Simulation summary

oxidative reaction between the HO2⁻ ion and the Ge–H bond of Ge(GeH3)2(SiH3)–H (model cluster for SiGe) in aqueous medium, microsolvated by 3 additional waters, 1 mol/L etchant, concerted oxidation by r2SCAN-D4/SMD//B3LYP-D4 (remark: this method missed its lab check; the change with temperature is unreliable; B3LYP-D4 and ωB97M-V disagree, so the saddle may be misplaced; ωB97M-V's barriers for Ge and SiGe are far above those from measured etch rates) => log10 of the per-bond transition state theory rate in s⁻¹ at 80 °C in 1 M etchant 1.7
Ge–Ge bond cleavage by water in the Ge cluster model Ge(GeH3)2F-GeH3 in the aqueous phase, extra explicit H2O: 3, medium: pure water, mechanism: direct with no adduct by PBE0-D3(BJ)/SMD//B3LYP-D4 (remark: this method missed its lab check; the change with temperature is unreliable; a lower path may exist; ωB97M-V's barriers for Ge and SiGe are far above those from measured etch rates) => log10 of the Eyring rate constant per bond (s⁻¹) in pure water at 80 °C -10.5, log10 of the Eyring rate constant per bond (s⁻¹) in pure water at 160 °C -7.6
aqueous-phase rupture of the Ti–O linkage in Ti(OH)3-OTi(OH)3, a cluster mimicking TiO2, by a pair of HF molecules, route starting with metal binding of the new group, in 1 M pre-associated etchant with 3 extra explicit solvent waters by PBE0-D3(BJ)/SMD//B3LYP-D4 (remark: this method missed its lab check; the change with temperature is unreliable; the metal has fewer neighbors than in many solids, so may react far more easily than its film; the metal may hold too few waters; ωB97M-V's barriers on metals are below measured ones; forms with a further bridge, which can be much lower, were left out) => common logarithm of the transition-state theory (TST) rate per bond per second with 1 molar pre-associated etchant at 80 °C 6.7
aqueous reaction of water with the SiO2 model cluster Si(OSiH3)3-OH that breaks the Si–O bond, 3 additional explicit water molecules, pure water, associative mechanism by r2SCAN-D4/SMD//B3LYP-D4 (remark: this method missed its lab check; the change with temperature is unreliable) => log10 of the Eyring rate constant per bond (s⁻¹) in pure water at 80 °C 1.1, log10 of the Eyring rate constant per bond (s⁻¹) in pure water at 160 °C 1.5
SiH2(SiH3)-SiH3 + HF2⁻ + NH4⁺ (aqueous Si–Si cleavage, Si cluster model), with 3 extra water molecules treated explicitly, 1 mol L⁻¹ preassembled etchant, via an associative pathway by LC-ωPBE-D3(BJ)/SMD//B3LYP-D4 (remark: this method missed its lab check; the change with temperature is unreliable) => common logarithm of the transition-state theory (TST) rate per bond per second with 1 molar pre-associated etchant at 80 °C -5.3
the aqueous cleavage of the V-O bond of VO(OH)2-OVO(OH)2 (a cluster model of V2O5) by H3PO4, 3 further explicit waters, etchant at 1 mol/L, a path on which the metal first binds the new group by ωB97M-V/C-PCM//B3LYP-D4 (remark: this method missed its lab check; the change with temperature is unreliable; the metal has fewer neighbors than in many solids, so may react far more easily than its film; the metal may hold too few waters; ωB97M-V's barriers on metals are below measured ones; forms with a further bridge, which can be much lower, were left out) => log10 of the per-bond transition state theory rate in s⁻¹ at 80 °C in 1 M etchant 3.0, log10 of the per-bond transition state theory rate in s⁻¹ at 160 °C in 1 M etchant 2.6
aqueous cleavage of the B-O bond of B(OH)2-OSi(OH)3 (a cluster model of borosilicate glass) by HF2⁻ with NH4⁺, with 3 extra water molecules treated explicitly, 1 mol L⁻¹ preassembled etchant, via an associative pathway by PBE0-D3(BJ)/SMD//B3LYP-D4 (remark: this method missed its lab check; the change with temperature is unreliable) => common logarithm of the transition-state theory (TST) rate per bond per second with 1 molar pre-associated etchant at 80 °C 5.5
Si nitride Si-N bond cleavage by F⁻ (Si(OH)3-NHSiH3 cluster, water as solvent), no further explicit waters, etchant at 1 mol/L, associative path by r2SCAN-D4/SMD//B3LYP-D4 (remark: this method missed its lab check; the change with temperature is unreliable; with so few waters the separated reactants lie too high, so the etchant seems too reactive; ωB97M-V's Si-N barriers are far below those from measured etch rates) => log10 of the per-bond transition state theory rate in s⁻¹ at 80 °C in 1 M etchant 2.4
H3PO4-mediated In–O bond scission in [In(OH)3–OSi(OH)3]⁻ (In silicate cluster model) in water, 3 additional explicit H₂O, etchant at 1 mol L⁻¹, path starting with binding of the new group at the metal center by ωB97M-V/C-PCM//B3LYP-D4 (remark: this method missed its lab check; the change with temperature is unreliable; the metal has fewer neighbors than in many solids, so may react far more easily than its film; the metal may hold too few waters; ωB97M-V's barriers on metals are below measured ones; forms with a further bridge, which can be much lower, were left out) => log10 of the per-bond transition state theory rate in s⁻¹ at 80 °C in 1 M etchant 5.5, log10 of the per-bond transition state theory rate in s⁻¹ at 160 °C in 1 M etchant 6.8
aqueous cleavage of the Si-O bond of Si(CH3)3-OSiH3 (a cluster model of a low-k organosilicate) by water (helped by H2PO4⁻), direct reaction in 1 M etchant without forming an adduct, 3 extra explicit solvent waters by PBE0-D3(BJ)/SMD//B3LYP-D4 (remark: this method missed its lab check; the change with temperature is unreliable) => log10 of the per-bond transition state theory rate in s⁻¹ at 80 °C in 1 M etchant -7.9, log10 of the per-bond transition state theory rate in s⁻¹ at 160 °C in 1 M etchant -5.6
Si-O cleavage by HF(aq) in SiH(SiH3)2-OH (cluster model of Si), 3 extra explicit H2O, [etchant] = 1 M, associative pathway by DLPNO-CCSD(T)/CBS//B3LYP-D4 plus ωB97M-V/SMD solvation (remark: this method missed its lab check; the change with temperature is unreliable) => log10 of the per-bond transition state theory rate in s⁻¹ at 80 °C in 1 M etchant 0.2
the aqueous cleavage of the Si-O bond of Si(OSiH3)(OH)2-OSiH3 (a cluster model of SiO2) by HF with H3PO4, 3 further explicit waters, etchant at 1 mol/L, its parts already together, associative path by PBE0-D3(BJ)/SMD//B3LYP-D4 (remark: this method missed its lab check; the change with temperature is unreliable) => common logarithm of the transition-state theory (TST) rate per bond per second with 1 molar pre-associated etchant at 80 °C 1.5, common logarithm of the transition-state theory (TST) rate per bond per second with 1 molar pre-associated etchant at 160 °C 1.5
HF2⁻-mediated Y–O bond scission in the Y2O3 model cluster YF2(H2O)-OY(OH)2(H2O) in water, 3 additional explicit H₂O, etchant at 1 mol L⁻¹, path starting with binding of the new group at the metal center by LC-ωPBE-D3(BJ)/SMD//B3LYP-D4 (remark: this method missed its lab check; the change with temperature is unreliable; rough, as its top isn't a saddle; the metal has fewer neighbors than in many solids, so may react far more easily than its film; the metal may hold too few waters; ωB97M-V's barriers on metals are below measured ones; forms with a further bridge, which can be much lower, were left out) => log10 of the per-bond transition state theory rate in s⁻¹ at 80 °C in 1 M etchant 7.5
aqueous-phase Si–H bond breaking induced by OH⁻ in the Si(GeH3)(SiH3)(OH)–H cluster representing SiGe, 3 extra explicit H2O, [etchant] = 1 M, associative pathway by LC-ωPBE-D3(BJ)/SMD//B3LYP-D4 (remark: this method missed its lab check; the change with temperature is unreliable) => log10 of the per-bond transition state theory rate in s⁻¹ at 80 °C in 1 M etchant 4.6
the aqueous cleavage of the Si-H bond of Si(OSiH3)3-H (a cluster model of silicon's native oxide) by HF2⁻, 3 further explicit waters, etchant at 1 mol/L, associative path by ωB97M-V/C-PCM//B3LYP-D4 (remark: this method missed its lab check; the change with temperature is unreliable) => log10 of the per-bond transition state theory rate in s⁻¹ at 80 °C in 1 M etchant -1.5
the aqueous cleavage of the Si-O bond of Si(OH)3-OPO(OH)2 (a cluster model of phosphosilicate glass) by H3PO4, 3 further explicit waters, etchant at 1 mol/L, associative path by PBE0-D3(BJ)/SMD//B3LYP-D4 (remark: this method missed its lab check; the change with temperature is unreliable) => log10 of the per-bond transition state theory rate in s⁻¹ at 80 °C in 1 M etchant 7.5, log10 of the per-bond transition state theory rate in s⁻¹ at 160 °C in 1 M etchant 7.2
Si–Si cleavage in SiH3-SiH3 (Si cluster model, etching species: HCl, solvent: water), microsolvated by 3 additional H2O, c(preassociated etchant) = 1 mol/L, direct path without an adduct by ωB97M-V/C-PCM//B3LYP-D4 (remark: this method missed its lab check; the change with temperature is unreliable) => common logarithm of the transition-state theory (TST) rate per bond per second with 1 molar pre-associated etchant at 80 °C -8.9
OH⁻-mediated Si–O bond scission in the SiO2 model cluster SiF3-OSiF3 in water, 3 extra explicit H2O, [etchant] = 1 M, associative pathway by PBE0-D3(BJ)/SMD//B3LYP-D4 (remark: this method missed its lab check; the change with temperature is unreliable) => log10 of the per-bond transition state theory rate in s⁻¹ at 80 °C in 1 M etchant 4.2
Ge–Si bond cleavage in Ge(SiH3)2F-SiH3 (a cluster model of SiGe) by HF in aqueous solution, 3 extra explicit H2O, [etchant] = 1 M, associative pathway by PBE0-D3(BJ)/SMD//B3LYP-D4 (remark: this method missed its lab check; the change with temperature is unreliable; ωB97M-V's barriers for Ge and SiGe are far above those from measured etch rates) => log10 of the per-bond transition state theory rate in s⁻¹ at 80 °C in 1 M etchant -11.7
HF-mediated Si–N bond cleavage in the Si(NH2)3-NHSiF3 cluster model of SiN_x in water, 3 extra explicit H2O, [etchant] = 1 M, associative pathway by PBE0-D3(BJ)/SMD//B3LYP-D4 (remark: this method missed its lab check; the change with temperature is unreliable; probably overstates the barrier, as another protonated group would leave first; ωB97M-V's Si-N barriers are far below those from measured etch rates) => log10 of the per-bond transition state theory rate in s⁻¹ at 80 °C in 1 M etchant -0.3
Si-Si scission by HF2⁻(aq) (Si model cluster: Si(SiH3)2(OH)-SiH3), 6 extra explicit H2O, [etchant] = 1 M, associative pathway by LC-ωPBE-D3(BJ)/SMD//B3LYP-D4 (remark: this method missed its lab check; the change with temperature is unreliable) => log10 of the per-bond transition state theory rate in s⁻¹ at 80 °C in 1 M etchant -3.5
H3O⁺-mediated hydrolytic rupture of the Zr–N bond of the oxidized zirconium nitride surface model Zr(OH)3-NH2 in aqueous acid, microsolvated by 3 additional H2O, c(etchant) = 1 mol/L, bond hydrolysis by ωB97M-V/C-PCM//B3LYP-D4 (remark: this method missed its lab check; the change with temperature is unreliable; the metal has fewer neighbors than in many solids, so may react far more easily than its film; the metal may hold too few waters; ωB97M-V's barriers on metals are below measured ones) => log10 of the per-bond transition state theory rate in s⁻¹ at 80 °C in 1 M etchant 2.2, log10 of the per-bond transition state theory rate in s⁻¹ at 160 °C in 1 M etchant 4.2
attack of aqueous H3PO4 on SiH(SiH3)2–H (molecular model of Si) with Si–H bond rupture, direct reaction in 1 M etchant without forming an adduct, 3 extra explicit solvent waters by PBE0-D3(BJ)/SMD//B3LYP-D4 (remark: this method missed its lab check; the change with temperature is unreliable) => log10 of the per-bond transition state theory rate in s⁻¹ at 80 °C in 1 M etchant -4.0, log10 of the per-bond transition state theory rate in s⁻¹ at 160 °C in 1 M etchant -2.6
H2O2 oxidation of the Si–H bond of the Si model cluster SiH(SiH3)2–H in water, multistep oxidation in 1 M etchant with 3 extra explicit solvent waters by PBE0-D3(BJ)/SMD//B3LYP-D4 (remark: this method missed its lab check; the change with temperature is unreliable) => log10 of the per-bond transition state theory rate in s⁻¹ at 80 °C in 1 M etchant -8.0